First-principles data

[PET-MAD-S 1.6 (machine-learned potential)] intermetallic PtAu₂Zn₃ in P4/mmm: formation energy = -0.36 eV atom⁻¹
[r²SCAN+D3(BJ)-ATM+SOC] ordered In₀.₄Ga₀.₆Sb₀.₆As₀.₄ in R3m: formation energy = -0.25 eV atom⁻¹
[PBEsol+SOC] intermetallic LaYGaZn in F4̄3m: formation energy = -0.46 eV atom⁻¹
[SevenNet-l3i5 (machine-learned potential)] erbium thallium selenide ErTlSe₂ in R3̄m: formation energy = -1.38 eV atom⁻¹